Calculated properties

compound; space group; method; result; experiment
Gd2IrO5; #71; r2SCAN; mean atomic volume 12.4 A^3/atom; -
BiMnO3; #146; r2SCAN+U; "largest atom-resolved magnetic moment 3.84 μ_B; saturation magnetic polarisation Js 0.75 T; modulus of the electron spin polarization P(EF) 100 %; energy change from FM to the most stable non-FM ordering 86 meV per magnetic atom"; "BiMnO3 (monoclinic perovskite, C2): ordered moment = 3.2 μB (for Mn, 20 K, neutron powder diffraction); BiMnO3 (phase not stated): saturation moment per atom = 0.72 μB (polycrystal, bulk)"